First-principles data

With PBEsol, we obtain for ScNi4Ga (Cmmm) a formation energy per atom of -0.5 eV atom⁻¹.
With PET-MAD-S 1.6 (machine-learned potential), we obtain for VTi2GeSi5 (C2) an incompressibility of 141 GPa.
With CAM-B3LYP, we obtain for ScLiRb2Cl6 (Fm-3m) a computed bandgap energy of 8.5 eV.
Calculations on TiAgF6 (P-1) (+0.5% biaxial strain in the (001) plane) with PBEsol yield a maximum spin magnetic moment on a single atom of 0.593 μ_B, an E_strained − E_unstrained of 0.036 meV atom⁻¹ and a mean in-plane stress (negative in compression) of 0.070 GPa.
With SevenNet-l3i5 (machine-learned potential), we obtain for Sr2HfO3F2 (P4/nmm) a volume of 16 Å³ per atom.
With rVV10, we obtain for YTeBr (Pmmn) a volume of 35 Å³ per atom.
With PBEsol, we obtain for ordered Mg0.5Zn0.5S0.75Se0.25 (R3m) a computed bandgap energy of 1.8 eV.
Calculations on Zn3Ga (P-1) with optB86b-vdW yield a computed bandgap energy of 0.0 eV.
Calculations on ZrCaN2 (R-3m) with r2SCAN (remark: without LO-TO splitting) yield a highest-frequency Γ mode without LO–TO splitting of 615 1/cm.
Calculations on Fe2LuSi2 (I4/mmm) with HISS yield a volume of 14 Å³ per atom.
With HSE06, we obtain for ordered In0.5Al0.25Ga0.25P0.5Sb0.5 (Cm) a smallest first-neighbour distance of antimony of 2.636 Å and a longest center-to-vertex distance in the Sb coordination polyhedron of 2.831 Å.
Calculations on chalcopyrite zinc silicon arsenide (at 2 gigapascals) with PBEsol (remark: doubtful) yield an average electronic part of the relative permittivity of 12.72 and a n_avg (long-wavelength limit, mean over directions) of 3.566. Experiment gives ZnSiAs2 (I-42d) at ambient pressure an electronic permittivity of 10.475 (along c). Experiment gives ZnSiAs2 (chalcopyrite, I-42d) at ambient pressure a refractive index of 3.19 (at 10600 nm).
With GLLB-SC, we obtain for stannite ZnCu2SiTe4 (+0.75% strain applied along the [110] axis) a computed bandgap energy of 0.8 eV. As measured, unstrained ZnCu2SiTe4 (stannite, I-42m) has a band gap of 1.47 eV (300 K, direct).
With PBEsol, we obtain for NiSi2 (Fm-3m) (+2% biaxial strain in the (001) plane, other dimensions held) (remark: without LO-TO splitting) a highest-frequency Γ mode without LO–TO splitting of 320 1/cm.
With PBEsol+D3(BJ), we obtain for ordered Ga0.5Al2.5N2P (P3m1) (at 1.5 gigapascals) a computed bandgap energy of 0.0 eV.
With PBEsol, we obtain for lanthanum(III) selenide (C2/m) a formation energy per atom of -1.9 eV atom⁻¹. Measurements on La2Se3 (I-43d) find a formation enthalpy of -933.5 kJ/mol.
Calculations on BiScO3 (Cc) with optB88-vdW yield a computed minimum vertical band gap of 2.867 eV.
Calculations on Sn3NO4F3 (R3) with r2SCAN yield a formation energy per atom of -1.4 eV atom⁻¹.
With HSE06, we obtain for AlLuLa2S6 (R3) a computed minimum vertical band gap of 3.333 eV.
With r2SCAN, we obtain for Zn2RbBO3Cl2 (R32) (at 3 gigapascals) a volume of 20 Å³ per atom.
Calculations on ZnPbBaO2Br2 (Cm) with PBEsol yield an incompressibility of 38 GPa.
With LC-ωPBE, we obtain for InGa5NP4As (R3) a computed bandgap energy of 5.7 eV.
Calculations on Cu2MgBaP2 (P-3m1) ((11-20) in-plane biaxial strain of -0.5%) with HSE12s yield a volume of 19 Å³ per atom.
With r2SCAN, we obtain for ordered MgSi0.5Ge0.5O3 (C2/m) a me* of 0.38 m₀.